Calculations on CdSbP (space group C2) with r2SCAN+rVV10 yield a hole band mass in a direction inclined at 6° to [001] of 0.062 m₀, a hole effective mass at 6° from the a* axis of 0.78 m₀ and a b-axis hole effective mass of 3.4 m₀. With r2SCAN+U, we obtain for inverse trirutile Mn2TeO6 (space group #136) a hole effective mass in the ab plane of 3.2 m₀ and a c-axis hole effective mass of 22 m₀. Calculations on LiZn2GaSe4 (space group I-42m) with DFT (r2SCAN) yield a hole effective mass in the ab plane of 0.77 m₀ and a c-axis hole effective mass of 0.70 m₀. With DFT (r2SCAN), we obtain for ScAgCaSe3 (space group #11) a b-axis hole effective mass of 0.22 m₀, a hole effective mass at 5° from the a axis of 1.1 m₀ and a hole effective mass at 5° from the normal to the ab plane of 2.4 m₀.